DFT results

In$_{3}$Al$_{2}$PSb$_{4}$ [R3m], $\mathrm{Ge_{Sb}}$ center (site 2 of 4), on 1 of 16 sublattice sites by PBEsol -> calculated gap between filled and empty levels 0.000 eV
rock-salt tin(II) selenide, $\mathrm{Te_{Sn}}$ center, on 1 of 16 sublattice sites by r2SCAN -> calculated gap between filled and empty levels 0.000 eV
La$_{2}$PbI$_{2}$ [P$\bar{3}$m1] by PBEsol+D3(BJ) -> calculated gap between filled and empty levels 0.181 eV
kesterite CZGS [I$\bar{4}$], $\mathrm{Rh_{Ge}}$ center, on 1 of 4 sublattice sites by r2SCAN -> calculated gap between filled and empty levels 0.000 eV
MgP$_{2}$ [P4$_{3}$2$_{1}$2], $\mathrm{Te_{P}}$ center (site 1 of 2), on 1 of 32 sublattice sites by HSE06 -> calculated gap between filled and empty levels 0.000 eV
Mg$_{3}$MnN$_{3}$ [Cmcm], $\mathrm{V_{Mn}}^{0}$ center, 28-atom host supercell by HSE06 -> calculated gap between filled and empty levels 1.521 eV, net spin moment of the cell 1 μB, largest spin moment on one atom 0.969 μB
Ga3TeSeS, Cd substituting for Ga (next to 1 Ga and 3 Se) in a sheet, 1 in 18 by r2SCAN+D4 -> calculated gap between filled and empty levels 0.000 eV
fergusonite lanthanum orthoniobate, $\mathrm{P_{O}}$ center (site 2 of 2), on 1 of 16 sublattice sites by GW (G₀W₀@HSE06) -> calculated gap between filled and empty levels 2.112 eV
In6AlAs4Sb3 [R3m], neutral Sb vacancy (next to 1 Al and 3 In), 42-atom cell by r2SCAN+D3(BJ)-ATM -> calculated gap between filled and empty levels 0.000 eV
Ba2Cd2Sb3 [C2/m], neutral Ba vacancy (6-fold site), 28-atom cell by rev-vdW-DF2 -> calculated gap between filled and empty levels 0.000 eV
Sn$_{3}$Ge$_{4}$Se$_{2}$Te$_{5}$ [Cm], $\mathrm{Bi_{Sn}}$ center (site 2 of 3), on 1 of 9 sublattice sites by LDA -> calculated gap between filled and empty levels 0.000 eV
SrSi2-type barium silicide, $\mathrm{K_{i}}^{0}$ center, 24-atom host supercell by HSE06 -> calculated gap between filled and empty levels 0.000 eV
PbSn$_{2}$ZnS$_{4}$ [Cm], $\mathrm{V_{Sn}}^{0}$ center (3-fold site), 32-atom host supercell by r2SCAN -> calculated gap between filled and empty levels 0.608 eV
Cd$_{3}$ZnSe$_{2}$Te$_{2}$ [Amm2], $\mathrm{Bi_{Te}}$ center, on 1 of 8 sublattice sites by HSE06 -> calculated gap between filled and empty levels 0.000 eV
Sr$_{2}$Au$_{2}$PAs [P$\bar{6}$m2], $\mathrm{Au_{As}}^{0}$ center, 24-atom host supercell by revTPSS -> calculated gap between filled and empty levels 0.000 eV
In$_{3}$GaP$_{3}$Sb [Amm2], $\mathrm{P_{Ga}}^{0}$ center, 32-atom host supercell by DD-PBE0 -> calculated gap between filled and empty levels 0.000 eV
SrBeAsH [P4/nmm], $\mathrm{As_{Be}}^{0}$ center, 32-atom host supercell by revM06 -> calculated gap between filled and empty levels 0.000 eV
Li10N3Br [P-6m2], neutral Li vacancy (12-fold site), 28-atom cell by sX-LDA -> calculated gap between filled and empty levels 0.239 eV, net spin moment of the cell 1 μB, largest spin moment on one atom 0.508 μB
ordered PbSe$_{0.5}$Te$_{0.5}$ [Pmmn], $\mathrm{F_{i}}^{0}$ center, 32-atom host supercell by vdW-DF3-opt1 -> calculated gap between filled and empty levels 0.000 eV
scheelite-type calcium molybdenum oxide, $\mathrm{N_{O}}$ center, 12.5% N-doped by B3LYP -> calculated gap between filled and empty levels 2.192 eV, net spin moment of the cell 1 μB, largest spin moment on one atom 0.560 μB
In$_{5}$Ga$_{2}$As$_{7}$ [Cm], $\mathrm{Cd_{In}}$ center (site 4 of 5), on 1 of 15 sublattice sites by SCAN -> calculated gap between filled and empty levels 0.000 eV
rutile lead(IV) oxide, $\mathrm{S_{O}}$ center, on 1 of 16 sublattice sites by PBEsol -> calculated gap between filled and empty levels 0.136 eV
Ba$_{2}$VO$_{4}$ [P2$_{1}$/c] by HSE06 -> calculated gap between filled and empty levels 2.572 eV, largest spin moment on one atom 0.752 μB
MgSc$_{2}$VO$_{6}$ [P1], $\mathrm{Ar_{i}}^{0}$ center, 30-atom host supercell by r2SCAN -> calculated gap between filled and empty levels 0.702 eV
8H-carborundum [P6$_{3}$mc], $\mathrm{Zn_{Si}}$ center (site 4 of 4), 12.5% Zn-doped by rSCAN -> calculated gap between filled and empty levels 0.000 eV
Cs2AgCuO4 [Amm2], neutral Cu vacancy, 32-atom cell by HSE06 -> calculated gap between filled and empty levels 1.115 eV, net spin moment of the cell 3 μB, largest spin moment on one atom 0.736 μB
InGa4Al3Sb8 [R3m] by LDA -> calculated gap between filled and empty levels 0.000 eV
Bi$_{6}$O$_{3}$GeS$_{5}$ [Cm], well-separated dopants by HSE06 (remark: doubtful: the moment doesn't fit the electron count, so bands are partly filled on this k-mesh) -> calculated gap between filled and empty levels 0.000 eV, net spin moment of the cell 1 μB, largest spin moment on one atom 0.441 μB
ordered Sn$_{0.2}$Si$_{0.8}$ [Imma], $\mathrm{Si_{i}}^{0}$ center, 50-atom host supercell by PBEsol (remark: doubtful: it relaxed to a cell whose proportions differ from the given one's by over 8%) -> calculated gap between filled and empty levels 0.000 eV
GeSi$_{11}$ [Fmm2], $\mathrm{V_{Si}}^{0}$ center (site 5 of 8), 36-atom host supercell by HSE06 (remark: doubtful: the moment doesn't fit the electron count, so bands are partly filled on this k-mesh) -> calculated gap between filled and empty levels 0.000 eV, net spin moment of the cell 1 μB, largest spin moment on one atom 0.186 μB
Ta5Nb2N7 [P-6m2], V substituting for Nb, 12.5% V by HISS+SOC -> calculated gap between filled and empty levels 0.043 eV
ordered Cd$_{0.75}$Hg$_{0.25}$Se [Pmn2$_{1}$], $\mathrm{S_{Se}}$ center (site 1 of 3), on 1 of 16 sublattice sites by PBEsol -> calculated gap between filled and empty levels 0.179 eV